Relaxed structures from a DFT study of interstitial O near the interface of SiO2 on the polar faces of 4H-SiC

They can include metastable forms and reference structures, such as a clean host or a free molecule. Learned potentials proposed many of the starting structures, and made any amorphous part.

A periodic cell (C91H8O64Si120), relaxed in r2SCAN:
283
Lattice="11.0972 0 0 -0.4268 11.089 0 -0.8096 0.6209 25.9901" pbc="T T T"
C 4.907 1.655 0.633
C 3.149 7.604 0.637
C 7.945 1.043 0.731
C 3.998 4.663 0.749
C 6.152 6.84 0.663
C 8.265 9.027 0.7
C 10.838 0.109 0.763
C 1.868 2.378 0.768
C 10 3.05 0.79
C 7.014 3.895 0.774
C 0.955 5.301 0.761
C 9.173 6.065 0.809
C 0.171 8.285 0.802
C 5.289 9.81 0.773
C 2.307 10.555 0.755
Si 6.577 2.18 1.339
Si 3.593 2.879 1.29
Si 5.739 5.137 1.333
Si 2.697 5.883 1.309
Si 7.841 7.315 1.339
Si 4.864 8.07 1.313
Si 1.886 8.814 1.341
Si 7.018 10.319 1.264
Si 4.021 11.044 1.349
Si 1.446 0.656 1.378
Si 0.59 3.577 1.394
Si 8.723 4.318 1.387
Si -0.245 6.586 1.447
Si 9.97 9.497 1.377
Si 9.617 1.363 1.494
C 6.576 2.151 3.23
C 3.598 2.893 3.198
C 5.715 5.114 3.221
C 2.71 5.861 3.211
C 7.856 7.316 3.227
C 4.864 8.064 3.205
C 1.886 8.804 3.234
C 7.017 10.31 3.186
C 4.019 11.037 3.233
C 1.453 0.666 3.26
C 9.585 1.386 3.329
C 0.601 3.607 3.272
C 8.718 4.356 3.261
C -0.244 6.575 3.3
C 9.983 9.519 3.258
Si 4.431 6.345 3.847
Si 6.574 8.569 3.831
Si 6.155 0.427 3.857
Si 3.167 1.17 3.87
Si 0.193 1.892 3.923
Si 8.281 2.631 3.888
Si 5.295 3.384 3.855
Si 2.316 4.124 3.853
Si 10.426 4.843 3.898
Si 7.425 5.595 3.865
Si 1.463 7.086 3.89
Si 9.559 7.805 3.89
Si 3.592 9.304 3.858
Si 0.602 10.026 3.881
Si 8.708 10.749 3.896
C 4.439 6.343 5.743
C 6.573 8.563 5.733
C 6.153 0.415 5.751
C 3.167 1.165 5.767
C 0.184 1.893 5.797
C 8.28 2.629 5.769
C 5.298 3.378 5.752
C 2.325 4.12 5.753
C 10.426 4.848 5.775
C 7.428 5.595 5.753
C 1.468 7.079 5.772
C 9.564 7.806 5.772
C 3.591 9.3 5.756
C 0.603 10.028 5.775
C 8.707 10.752 5.777
Si 1.463 0.664 6.409
Si 9.561 1.391 6.388
Si 6.571 2.134 6.382
Si 3.597 2.887 6.395
Si 0.62 3.624 6.39
Si 8.711 4.358 6.378
Si 5.715 5.109 6.37
Si 2.744 5.844 6.393
Si -0.24 6.578 6.383
Si 7.847 7.326 6.369
Si 4.87 8.066 6.377
Si 1.889 8.801 6.398
Si 9.992 9.53 6.401
Si 6.998 10.275 6.396
Si 4.022 11.021 6.393
C 5.712 5.109 8.25
C 7.845 7.33 8.243
C 1.462 0.667 8.295
C 9.56 1.387 8.259
C 6.567 2.123 8.263
C 3.599 2.881 8.29
C 0.626 3.624 8.264
C 8.713 4.354 8.253
C 2.743 5.84 8.286
C -0.233 6.58 8.254
C 4.872 8.063 8.269
C 1.891 8.798 8.284
C 9.995 9.533 8.285
C 6.999 10.276 8.288
C 4.02 11.016 8.289
Si 6.976 3.854 8.845
Si 9.143 6.111 8.835
Si 7.859 0.914 8.921
Si 4.869 1.646 8.943
Si 1.893 2.397 8.928
Si 10.02 3.102 8.855
Si 4.019 4.604 8.921
Si 1.034 5.345 8.914
Si 6.148 6.829 8.896
Si 3.173 7.567 8.919
Si 0.181 8.3 8.908
Si 8.281 9.043 8.909
Si 5.294 9.781 8.928
Si 2.317 10.521 8.922
Si -0.681 11.263 8.914
C 10.031 3.089 10.713
C 6.968 3.843 10.695
C 9.144 6.114 10.683
C 7.863 0.917 10.831
C 1.892 2.403 10.829
C 4.024 4.603 10.824
C 1.034 5.34 10.816
C 6.15 6.825 10.793
C 3.178 7.57 10.82
C 0.178 8.292 10.797
C 8.281 9.04 10.803
C 5.295 9.78 10.832
C 2.313 10.521 10.808
C -0.684 11.269 10.805
C 4.868 1.642 10.869
Si 8.715 4.348 11.112
Si 1.458 0.67 11.416
Si 0.584 3.616 11.449
Si 5.755 5.087 11.4
Si 2.751 5.845 11.441
Si -0.274 6.557 11.403
Si 7.866 7.294 11.4
Si 1.881 8.797 11.427
Si 9.997 9.539 11.408
Si 7.007 10.273 11.449
Si 9.571 1.42 11.463
Si 6.591 2.158 11.461
Si 3.588 2.89 11.496
Si 4.885 8.056 11.471
Si 4.006 10.992 11.489
C 8.721 4.331 12.835
C 1.463 0.669 13.268
C 5.8 5.072 13.283
C 2.773 5.859 13.331
C -0.301 6.527 13.304
C 7.886 7.263 13.296
C 1.862 8.792 13.303
C 10 9.551 13.277
C 7.008 10.27 13.335
C 9.57 1.446 13.438
C 6.604 2.169 13.397
C 3.571 2.905 13.45
C 0.548 3.619 13.385
C 4.903 8.048 13.415
C 4.005 10.972 13.414
Si 7.623 5.43 13.814
Si 8.345 2.87 13.897
Si 10.183 4.783 13.855
Si 4.534 6.29 13.925
Si 1.409 7.062 13.89
Si 9.582 7.808 13.861
Si 0.599 10.042 13.898
Si 8.716 10.772 13.946
Si 6.158 0.415 13.968
Si 3.143 1.135 13.979
Si 0.215 1.873 13.998
Si 5.328 3.403 13.971
Si 2.24 4.184 13.975
Si 6.646 8.518 13.974
Si 3.539 9.206 14.045
C 8.709 4.399 15.159
H 1.258 7.127 15.337
O 9.523 7.935 15.494
O 0.638 10.216 15.545
O 6.065 0.399 15.585
O 2.938 1.004 15.614
O 0.437 1.69 15.637
O 5.464 3.613 15.609
O 2.016 4.489 15.569
O 4.744 6.154 15.562
O 6.968 8.547 15.609
O 8.711 10.504 15.577
O 3.31 8.917 15.665
Si 8.467 8.995 16.143
Si 1.481 0.562 16.226
H 8.7 4.433 16.245
Si 5.133 4.903 16.532
Si 2.343 5.118 17.012
Si 6.249 0.699 17.143
O 2.372 6.732 17.114
Si 3.041 8.22 17.12
O 7.523 1.678 17.31
O 3.815 4.582 17.418
O 4.934 1.453 17.727
O 6.231 5.253 17.662
O 8.724 8.937 17.715
O 4.495 8.139 17.816
O 1.163 11.498 17.84
O 6.057 10.354 17.872
O 9.997 1.395 18.045
O 1.329 4.408 18.053
O 2.054 9.097 18.062
Si 8.606 2.106 18.42
H -0.319 1.664 18.537
O 8.758 3.731 18.472
O 8.922 6.449 18.683
Si 5.546 9.025 18.652
Si 8.366 7.955 18.941
Si 1.447 10.309 18.943
Si 4.522 2.193 19.107
O 2.936 2.521 19.14
O 6.752 8.027 19.062
Si 5.859 5.025 19.263
O 5.387 3.494 19.432
Si 1.791 3.618 19.39
Si 8.7 5.03 19.446
O 0.035 10.012 19.666
O 8.05 1.54 19.843
H 4.861 5.962 19.766
O 0.476 2.898 20.037
O 4.832 9.539 19.995
O 7.232 5.147 20.116
O 2.478 10.643 20.172
O 4.911 1.158 20.277
O 9.039 8.539 20.278
O 2.32 4.755 20.416
O 9.818 4.819 20.593
Si 4.033 10.755 20.674
Si 10.053 9.671 20.823
Si -0.472 3.559 21.214
Si 8.642 1.179 21.298
O 9.184 10.965 21.265
O 0.964 6.747 21.565
O 9.596 2.437 21.725
Si 1.696 5.321 21.788
O -0.277 9.034 22.105
O 4.513 10.685 22.224
O 7.349 0.962 22.263
O 0.578 4.215 22.292
Si 0.195 7.614 22.702
O 2.938 5.581 22.767
Si 5.613 11.523 23.089
O 9.995 6.754 23.189
O 5.219 1.551 23.879
O 1.229 7.793 23.941
Si 3.839 5.235 24.035
O 4.125 3.687 24.09
O 8.862 4.457 24.1
O 5.274 6.004 24.098
O 9.775 2.039 24.324
O 3.962 8.146 24.259
O 6.718 8.256 24.268
O 2.346 10.043 24.349
O 8.706 10.391 24.33
O 6.15 10.639 24.314
O -0.003 11.234 24.332
O 2.626 1.55 24.355
Si 9.607 5.879 24.483
Si 4.054 2.229 24.735
Si 5.367 7.491 24.774
Si 2.449 8.475 24.761
Si 7.323 9.679 24.839
Si 1.5 11.285 24.901
Si 9.635 11.631 24.891
Si 8.802 3.124 25.051
O 7.447 2.142 25.323
O 2.92 5.595 25.327
O -0.085 5.693 25.313
O 8.549 6.761 25.35
H 0.999 3.018 25.662
H 6.226 4.521 25.668
H -0.663 8.854 25.696
H 4.449 10.444 25.67

A periodic cell (C91H8O64Si120), relaxed in HSE06:
283
Lattice="11.0972 0 0 -0.4268 11.089 0 -0.8096 0.6209 25.9901" pbc="T T T"
C 6.136 6.805 0.643
C 3.15 7.592 0.633
C 7.952 1.028 0.75
C 4.919 1.598 0.719
C 0.929 5.272 0.741
C 8.245 9.02 0.696
C 10.838 0.09 0.782
C 1.873 2.35 0.802
C 10.006 3.025 0.815
C 7.022 3.856 0.789
C 9.167 6.047 0.777
C 0.162 8.268 0.812
C 5.29 9.779 0.796
C 2.307 10.539 0.779
C 4.01 4.586 1.061
Si 2.663 5.878 1.22
Si 5.791 5.114 1.336
Si 7.837 7.299 1.316
Si 4.864 8.041 1.317
Si 1.875 8.798 1.348
Si 7.015 10.305 1.286
Si 1.44 0.624 1.403
Si 6.586 2.147 1.383
Si 3.595 2.776 1.357
Si 0.591 3.551 1.413
Si 8.735 4.298 1.389
Si -0.258 6.569 1.442
Si 9.958 9.477 1.379
Si 4.022 10.995 1.391
Si 9.621 1.339 1.515
C 5.719 5.082 3.239
C 2.736 5.806 3.178
C 7.857 7.292 3.213
C 4.868 8.033 3.209
C 1.89 8.776 3.238
C 7.018 10.288 3.201
C 1.453 0.635 3.281
C 9.59 1.361 3.348
C 6.585 2.125 3.261
C 3.601 2.849 3.256
C 0.607 3.58 3.286
C 8.725 4.334 3.264
C -0.243 6.546 3.294
C 9.98 9.495 3.262
C 4.022 10.998 3.266
Si 4.441 6.321 3.848
Si 6.579 8.545 3.834
Si 6.159 0.398 3.881
Si 3.164 1.117 3.903
Si 0.196 1.864 3.941
Si 8.291 2.608 3.904
Si 5.306 3.35 3.883
Si 2.316 4.087 3.868
Si 10.431 4.818 3.904
Si 7.446 5.576 3.868
Si 1.464 7.059 3.87
Si 9.56 7.781 3.888
Si 3.596 9.269 3.874
Si 0.598 9.995 3.891
Si 8.711 10.724 3.91
C 4.442 6.319 5.74
C 6.577 8.541 5.733
C 6.158 0.392 5.766
C 3.171 1.138 5.787
C 0.19 1.871 5.807
C 8.287 2.609 5.779
C 5.304 3.356 5.767
C 2.33 4.099 5.759
C 10.43 4.825 5.776
C 7.433 5.574 5.751
C 1.479 7.048 5.755
C 9.568 7.783 5.768
C 3.597 9.273 5.764
C 0.607 10.001 5.78
C 8.711 10.729 5.785
Si 1.465 0.638 6.421
Si 9.566 1.369 6.396
Si 6.579 2.111 6.394
Si 3.602 2.863 6.407
Si 0.624 3.603 6.396
Si 8.717 4.337 6.383
Si 5.721 5.089 6.374
Si 2.75 5.821 6.397
Si -0.234 6.555 6.377
Si 7.851 7.308 6.37
Si 4.876 8.044 6.381
Si 1.895 8.776 6.398
Si 9.996 9.506 6.407
Si 7.004 10.252 6.405
Si 4.029 10.994 6.407
C 5.718 5.094 8.247
C -0.224 6.565 8.245
C 7.85 7.315 8.239
C 1.468 0.648 8.299
C 9.565 1.369 8.26
C 6.572 2.105 8.267
C 3.605 2.863 8.292
C 0.633 3.608 8.262
C 8.719 4.339 8.251
C 2.75 5.824 8.282
C 4.879 8.046 8.267
C 1.896 8.779 8.279
C 10 9.515 8.284
C 7.004 10.259 8.291
C 4.027 10.998 8.293
Si 6.981 3.838 8.843
Si 9.151 6.097 8.829
Si 7.865 0.897 8.927
Si 1.899 2.381 8.931
Si 10.027 3.085 8.853
Si 4.026 4.588 8.922
Si 1.04 5.329 8.912
Si 6.154 6.814 8.897
Si 3.18 7.552 8.919
Si 0.188 8.283 8.907
Si 8.286 9.027 8.912
Si 5.301 9.765 8.934
Si 2.324 10.503 8.925
Si -0.676 11.246 8.917
Si 4.875 1.629 8.951
C 10.039 3.076 10.703
C 6.973 3.832 10.687
C 9.152 6.106 10.67
C 7.869 0.907 10.829
C 1.9 2.393 10.823
C 4.032 4.592 10.815
C 1.041 5.33 10.807
C 6.156 6.816 10.786
C 3.185 7.561 10.81
C 0.185 8.281 10.791
C 8.286 9.03 10.8
C 5.301 9.769 10.83
C 2.322 10.509 10.805
C -0.678 11.258 10.799
C 4.875 1.631 10.868
Si 8.722 4.339 11.094
Si 1.464 0.66 11.409
Si 0.591 3.606 11.444
Si 5.762 5.078 11.393
Si 2.759 5.836 11.431
Si -0.267 6.546 11.397
Si 7.873 7.284 11.394
Si 1.889 8.787 11.425
Si 10.005 9.528 11.402
Si 7.011 10.266 11.45
Si 9.578 1.41 11.462
Si 6.597 2.15 11.462
Si 3.596 2.881 11.495
Si 4.891 8.048 11.47
Si 4.015 10.982 11.495
C 8.729 4.324 12.813
C 1.47 0.664 13.254
C 5.81 5.07 13.267
C 2.784 5.856 13.308
C -0.294 6.518 13.291
C 7.892 7.255 13.281
C 1.868 8.786 13.296
C 10.008 9.544 13.265
C 7.011 10.27 13.332
C 9.576 1.44 13.424
C 6.613 2.169 13.388
C 3.58 2.902 13.439
C 0.555 3.613 13.368
C 4.908 8.046 13.403
C 4.013 10.967 13.417
Si 10.19 4.775 13.836
Si 7.633 5.421 13.795
Si 9.588 7.801 13.848
Si 8.354 2.868 13.879
Si 4.544 6.288 13.912
Si 1.418 7.053 13.877
Si 0.607 10.041 13.891
Si 8.722 10.764 13.935
Si 6.164 0.422 13.983
Si 3.147 1.133 13.971
Si 0.223 1.868 13.984
Si 5.338 3.408 13.967
Si 2.25 4.185 13.959
Si 6.653 8.514 13.96
Si 3.542 9.201 14.052
C 8.72 4.392 15.129
H 1.269 7.113 15.323
O 2.028 4.518 15.535
O 4.764 6.166 15.539
O 9.524 7.927 15.476
O 0.642 10.225 15.53
O 6.082 0.459 15.597
O 2.935 1.006 15.596
O 0.442 1.687 15.614
O 5.481 3.641 15.594
O 6.975 8.544 15.586
O 8.721 10.491 15.557
O 3.308 8.917 15.666
Si 8.469 8.985 16.126
Si 1.483 0.568 16.219
H 8.715 4.425 16.215
Si 5.143 4.926 16.528
Si 2.34 5.132 16.992
O 2.376 6.749 17.088
Si 3.015 8.244 17.136
Si 6.205 0.765 17.169
O 7.483 1.727 17.38
O 3.815 4.602 17.385
O 4.879 1.523 17.717
O 6.23 5.299 17.653
O 8.71 8.932 17.692
O 1.6 0.427 17.827
O 4.447 8.21 17.871
O 5.989 10.413 17.887
O 9.989 1.508 18.024
O 1.307 4.401 17.976
O 2 9.11 18.055
H -0.347 1.806 18.531
Si 8.593 2.168 18.461
O 8.726 3.792 18.53
Si 5.516 9.088 18.692
O 8.919 6.498 18.757
Si 1.435 10.338 18.948
Si 8.339 7.999 18.953
Si 4.483 2.283 19.103
O 6.726 8.083 19.054
O 2.922 2.666 19.203
Si 5.856 5.073 19.262
O 5.428 3.53 19.393
Si 1.73 3.747 19.406
Si 8.698 5.077 19.524
H 4.834 6 19.728
O 0.026 10.077 19.685
O 8.106 1.567 19.889
O 0.439 2.941 20.011
O 7.21 5.215 20.146
O 4.861 9.608 20.066
O 4.888 1.226 20.247
O 2.489 10.669 20.157
O 2.02 4.984 20.349
O 8.979 8.653 20.265
O 9.807 4.857 20.672
Si 4.029 10.838 20.685
Si 10.047 9.711 20.839
Si -0.4 3.62 21.255
Si 8.694 1.247 21.351
O 9.209 11.007 21.353
O 9.653 2.49 21.774
O 1.224 6.777 21.79
Si 1.938 5.274 22.01
O 3.61 4.749 22.082
O -0.287 8.974 22.057
O 4.497 10.854 22.248
O 7.372 1.076 22.312
O 0.671 4.183 22.341
Si 0.24 7.604 22.735
Si 6.027 0.602 23.106
O 10.026 6.714 23.177
Si 3.834 5.147 23.622
O 2.345 5.728 23.771
O 5.207 1.79 23.854
O 5.172 6.027 24.026
O 8.822 4.448 24.142
O 1.027 8.037 24.095
O 3.904 8.168 24.272
O 6.627 8.322 24.269
O 6.106 10.761 24.333
O 2.631 1.607 24.416
O 9.775 2.033 24.36
O 2.419 10.117 24.392
O 8.67 10.411 24.352
O 0.007 11.239 24.366
Si 9.596 5.868 24.464
O 3.978 3.908 24.661
Si 5.3 7.482 24.73
Si 4.035 2.317 24.823
Si 2.403 8.531 24.754
Si 7.253 9.74 24.826
Si 1.514 11.321 24.92
Si 9.634 11.622 24.903
Si 8.799 3.11 25.075
O -0.133 5.649 25.339
O 8.54 6.761 25.337
O 7.449 2.131 25.373
H 1.033 2.999 25.696
H 6.205 4.485 25.684
H -0.658 8.839 25.708
H 4.442 10.428 25.695

A periodic cell (C91H8O64Si120, charge -1, net moment 1 μB), relaxed in HSE06:
283
Lattice="11.0972 0 0 -0.4268 11.089 0 -0.8096 0.6209 25.9901" pbc="T T T"
C 3.146 7.595 0.649
C 4.915 1.613 0.703
C 6.136 6.807 0.658
C 8.248 9.021 0.711
C 10.837 0.095 0.793
C 7.949 1.032 0.757
C 1.873 2.359 0.808
C 10.003 3.033 0.822
C 7.016 3.871 0.795
C 0.941 5.284 0.762
C 9.172 6.055 0.79
C 0.164 8.275 0.825
C 5.289 9.788 0.804
C 2.305 10.546 0.788
C 4.011 4.597 0.927
Si 2.701 5.848 1.244
Si 3.602 2.843 1.335
Si 5.735 5.104 1.335
Si 7.83 7.296 1.325
Si 4.861 8.044 1.32
Si 7.014 10.31 1.289
Si 1.444 0.64 1.408
Si 6.579 2.161 1.375
Si 0.594 3.561 1.417
Si 8.724 4.306 1.393
Si 1.88 8.8 1.358
Si 9.96 9.482 1.388
Si 4.021 11.017 1.388
Si 9.619 1.347 1.52
Si -0.25 6.571 1.452
C 3.598 2.854 3.246
C 5.728 5.096 3.242
C 2.716 5.835 3.192
C 7.856 7.299 3.224
C 4.866 8.043 3.217
C 7.017 10.295 3.208
C 1.452 0.646 3.288
C 6.581 2.134 3.261
C 0.604 3.589 3.295
C 8.722 4.343 3.272
C -0.245 6.556 3.308
C 1.887 8.786 3.251
C 9.98 9.503 3.273
C 4.02 11.01 3.268
C 9.588 1.37 3.355
Si 4.433 6.321 3.843
Si 6.575 8.55 3.835
Si 6.156 0.41 3.877
Si 3.167 1.142 3.899
Si 0.196 1.875 3.941
Si 8.285 2.619 3.902
Si 5.297 3.367 3.872
Si 2.323 4.104 3.859
Si 10.429 4.827 3.905
Si 7.43 5.581 3.872
Si 1.469 7.062 3.882
Si 9.557 7.787 3.891
Si 3.594 9.28 3.872
Si 0.6 10.006 3.893
Si 8.708 10.732 3.911
C 4.44 6.327 5.745
C 6.576 8.547 5.739
C 6.156 0.4 5.768
C 3.169 1.145 5.791
C 0.188 1.878 5.812
C 8.284 2.617 5.782
C 5.302 3.363 5.768
C 2.329 4.107 5.762
C 10.429 4.833 5.783
C 7.434 5.582 5.761
C 1.472 7.061 5.771
C 9.565 7.792 5.776
C 3.594 9.281 5.769
C 0.604 10.011 5.787
C 8.708 10.737 5.79
Si 1.465 0.647 6.419
Si 9.564 1.378 6.394
Si 6.574 2.12 6.389
Si 3.6 2.872 6.402
Si 0.625 3.612 6.393
Si 8.715 4.346 6.383
Si 5.719 5.096 6.37
Si 2.748 5.83 6.394
Si -0.236 6.565 6.38
Si 7.85 7.313 6.371
Si 4.873 8.049 6.378
Si 1.892 8.783 6.399
Si 9.994 9.514 6.406
Si 7.001 10.259 6.403
Si 4.025 11.003 6.404
C 7.848 7.321 8.245
C 1.465 0.654 8.303
C 9.563 1.375 8.264
C 6.571 2.111 8.269
C 3.603 2.869 8.294
C 0.631 3.614 8.265
C 8.718 4.344 8.257
C 5.716 5.1 8.25
C 2.748 5.83 8.287
C -0.228 6.57 8.252
C 4.877 8.052 8.271
C 1.895 8.787 8.286
C 9.998 9.521 8.289
C 7.002 10.265 8.294
C 4.025 11.004 8.296
Si 6.979 3.844 8.842
Si 9.149 6.103 8.83
Si 7.862 0.903 8.924
Si 4.873 1.635 8.947
Si 1.898 2.387 8.928
Si 10.026 3.091 8.852
Si 4.024 4.594 8.919
Si 1.039 5.335 8.91
Si 6.152 6.819 8.895
Si 3.178 7.558 8.917
Si 0.186 8.289 8.907
Si 8.284 9.033 8.911
Si 5.298 9.77 8.931
Si 2.322 10.51 8.924
Si -0.678 11.252 8.916
C 10.037 3.079 10.706
C 6.971 3.835 10.689
C 9.15 6.109 10.674
C 7.867 0.911 10.831
C 1.898 2.397 10.825
C 4.03 4.596 10.817
C 1.04 5.333 10.809
C 6.154 6.82 10.789
C 3.184 7.565 10.812
C 0.183 8.285 10.794
C 8.284 9.034 10.802
C 5.3 9.773 10.832
C 2.32 10.514 10.807
C -0.68 11.262 10.802
C 4.873 1.634 10.869
Si 8.72 4.342 11.093
Si 1.463 0.664 11.408
Si 0.589 3.609 11.441
Si 5.761 5.081 11.391
Si 2.757 5.84 11.428
Si -0.269 6.549 11.395
Si 7.871 7.287 11.392
Si 1.887 8.791 11.422
Si 10.003 9.532 11.401
Si 7.01 10.27 11.448
Si 9.576 1.414 11.461
Si 6.596 2.153 11.459
Si 3.595 2.884 11.492
Si 4.889 8.051 11.468
Si 4.013 10.986 11.492
C 8.728 4.326 12.814
C 1.468 0.666 13.255
C 5.809 5.072 13.268
C 2.783 5.859 13.307
C -0.296 6.52 13.291
C 7.891 7.257 13.282
C 1.867 8.788 13.295
C 10.006 9.547 13.266
C 7.01 10.271 13.333
C 9.575 1.442 13.427
C 6.611 2.171 13.388
C 3.579 2.903 13.438
C 0.553 3.615 13.369
C 4.907 8.047 13.404
C 4.011 10.969 13.417
Si 10.189 4.777 13.835
Si 7.631 5.423 13.794
Si 9.586 7.803 13.846
Si 8.352 2.87 13.879
Si 4.542 6.289 13.911
Si 1.416 7.055 13.875
Si 0.605 10.042 13.89
Si 8.721 10.765 13.936
Si 6.162 0.424 13.979
Si 3.145 1.134 13.97
Si 0.222 1.869 13.986
Si 5.336 3.409 13.965
Si 2.249 4.186 13.953
Si 6.652 8.515 13.959
Si 3.541 9.202 14.048
C 8.719 4.394 15.13
H 1.267 7.116 15.321
O 2.032 4.516 15.529
O 4.761 6.164 15.539
O 9.524 7.927 15.475
O 0.641 10.223 15.53
O 6.078 0.457 15.594
O 2.934 1.005 15.597
O 0.442 1.685 15.617
O 5.477 3.638 15.594
O 6.974 8.542 15.587
O 8.719 10.49 15.56
O 3.305 8.914 15.662
Si 8.468 8.983 16.127
Si 1.483 0.565 16.22
H 8.713 4.429 16.215
Si 5.14 4.923 16.527
Si 2.337 5.124 16.989
O 2.371 6.741 17.085
Si 3.018 8.234 17.129
Si 6.208 0.751 17.166
O 7.484 1.713 17.377
O 3.813 4.599 17.385
O 4.881 1.499 17.724
O 6.228 5.291 17.652
O 8.713 8.922 17.692
O 1.173 11.503 17.827
O 4.456 8.191 17.851
O 6.001 10.393 17.869
O 9.991 1.498 18.022
O 1.3 4.38 17.957
O 2.011 9.101 18.053
H -0.351 1.802 18.537
Si 8.593 2.155 18.46
O 8.719 3.779 18.522
Si 5.52 9.072 18.675
O 8.917 6.482 18.75
Si 1.436 10.323 18.948
Si 8.343 7.985 18.952
O 6.729 8.069 19.048
Si 4.479 2.267 19.107
O 2.919 2.653 19.189
Si 5.851 5.06 19.262
O 5.427 3.515 19.382
Si 1.724 3.733 19.393
Si 8.696 5.062 19.521
H 4.83 5.989 19.723
O 0.028 10.05 19.678
O 8.108 1.551 19.886
O 0.432 2.923 19.989
O 4.852 9.596 20.036
O 7.207 5.202 20.141
O 2.486 10.655 20.158
O 4.877 1.214 20.256
O 2.01 4.976 20.32
O 8.984 8.633 20.264
O 9.806 4.837 20.663
Si 4.03 10.817 20.683
Si 10.055 9.689 20.843
Si -0.394 3.604 21.247
O 9.219 10.99 21.339
Si 8.699 1.226 21.35
O 9.659 2.471 21.763
O 1.219 6.771 21.765
O 3.654 4.822 22.008
Si 1.957 5.277 21.992
O -0.28 8.959 22.061
O 4.518 10.801 22.233
O 7.377 1.039 22.3
O 0.69 4.164 22.31
Si 0.255 7.587 22.741
Si 6.039 0.553 23.106
O 10.039 6.701 23.184
Si 3.857 5.139 23.575
O 2.343 5.669 23.715
O 5.207 1.714 23.851
O 5.171 6.038 24.014
O 8.835 4.447 24.147
O 1.052 8.013 24.091
O 3.904 8.169 24.283
O 6.638 8.3 24.286
O 6.124 10.726 24.33
O 2.63 1.598 24.408
O 9.763 2.027 24.361
O 2.407 10.113 24.398
O 8.681 10.399 24.364
O 0.004 11.242 24.373
O 4.058 3.855 24.521
Si 9.611 5.865 24.483
Si 4.046 2.296 24.806
Si 5.296 7.476 24.751
Si 2.407 8.53 24.78
Si 7.269 9.715 24.844
Si 1.511 11.322 24.932
Si 9.633 11.622 24.918
Si 8.798 3.113 25.085
O 8.556 6.765 25.348
O 7.447 2.132 25.376
O -0.119 5.651 25.352
H 1.022 3.011 25.702
H 6.195 4.494 25.69
H -0.657 8.843 25.721
H 4.443 10.435 25.702
